| compound | symmetry | system | method | remark | computed electronic band gap [eV] |
|---|---|---|---|---|---|
| MnSn4Te2Se3 | Cm | - | DFT-HSE06 | - | 0.42 |
| L12 TaRh3 | Pm-3m | (111) surface, 6.7 Å film | DFT-r2SCAN | - | 0.00 |
| Co3FeGe | Cmcm, no. 63 | (1 1 0) facet, 7.6 Å slab | DFT (LDA) | - | 0.00 |
| Mg2Sc2Ir4B | I4/mmm | (101) surface, 18.7 Å film | DFT-HSE06 | - | 0.00 |
| ZrS2Br2 | C2/m, no. 12 | nanosheet, 3-layer slab | HSE06+D3 | - | 2.45 |
| Sb6TeO12 | R-3 | - | r²SCAN+rVV10 | - | 3.39 |
| Y6Sb5Se | C2/m, no. 12 | (0 1 0) facet, 6.4 Å slab | r²SCAN+SOC | - | 0.00 |
| NaInSe2 | R-3m | (11-20) surface, 9.9 Å film | DFT-PBEsol | - | 0.99 |
| PtVB | Cmcm, no. 63 | (0 0 1) facet, 7.3 Å slab | DFT-HSE06 | - | 0.00 |
| Ni2Ru5 | R-3m, no. 166 | (10-11) facet, 11.4 Å slab | vdW-DF3-opt1 | - | 0.00 |
| MnMg2Se3 | Imm2, no. 44 | - | HSE12 | not the ground state | 3.13 |
| PtCo2Ir | P4/nmm, no. 129 | - | DFT-r2SCAN | - | 0.00 |
| Bi2SrO4 | R-3m, no. 166 | nanosheet, 2-layer slab | r²SCAN+D3(BJ) | - | 2.65 |
| barium zincate | Pna21, no. 33 | (1 0 0) facet, 12.6 Å slab | HISS | - | 3.51 |
| dititanium carbide | Pnma, no. 62 | (1 0 0) facet, 19.8 Å slab | DFT-HSE06 | - | 0.00 |
| La3B2N4 | Immm, no. 71 | (1 0 0) facet, 3.6 Å slab | r²SCAN+SOC | - | 0.00 |
| Ni2Rh2AsP | P4mm, no. 99 | - | HSEsol | - | 0.00 |
| FePdOTe | P4/nmm, no. 129 | (1 0 1) facet, 10.5 Å slab | DFT-HSE06 | - | 0.00 |
| Ga2Ir2Ta2Zr | R-3m, no. 166 | - | DFT-HSE06 | - | 0.00 |
| Mo2VNb3Si4 | Amm2, no. 38 | - | DFT-PBEsol | - | 0.00 |
| ordered HgSe0.5Te0.5 | I-42d, no. 122 | - | HSEsol | - | 0.00 |
| Al3AgNi2 | P4/mmm, no. 123 | - | rev-vdW-DF2 | - | 0.00 |
| AlGa3Ba | - | (100) surface slab, ca. 11 Å thick | HISS | - | 0.00 |
| Al3Ga2InP6 | C2, no. 5 | (1 0 0) facet, 5.9 Å slab | DFT-HSE06 | - | 1.23 |